Computed values

## a-InGaZnO4 (cooling rate 270 K/ps), In atom (neighbours O at 2.05, 2.07, 2.17, 2.24 and 2.26 Å; nearest metal Ga at 3.11 Å; 2.27 Å from the defect) at an O vacancy (charge +2; the missing O was bonded to 3 In; nearest metals In at 2.3 Å, In at 2.5 Å, In at 2.7 Å, In at 3.2 Å and Ga at 3.5 Å)
HSE06 on r2SCAN geometries results
remark: such values missed their lab check, which had only other elements; a learned potential made the glass
¹¹⁵In quadrupole coupling C_Q (eQV_zz/h): 337 MHz
EFG tensor asymmetry: 0.28